Q: What does HSE06 give for Si2PN [P2/m]?
A: The density is 2.582 g/cm³, the mean distance to the nearest neighbour is 1.870 Å, the mean distance from N to its 3 nearest neighbours is 1.799 Å and the mean distance from P to its 3 nearest neighbours is 2.176 Å.